DFT results

* orthorhombic LaAg₂Al (Pnma, no. 62): r2SCAN meta-GGA 400–700 nm absorption cross section per volume of a sphere in water in the small-particle limit 20 μm²/μm³, 700–1350 nm absorption cross section per volume of a sphere in water in the small-particle limit 4.5 μm²/μm³
* monoclinic Pd₂Au₂Zn (C2/m, no. 12): r2SCAN meta-GGA 400–700 nm absorption cross section per volume of a sphere in water in the small-particle limit 22 μm²/μm³, 700–1350 nm absorption cross section per volume of a sphere in water in the small-particle limit 5.4 μm²/μm³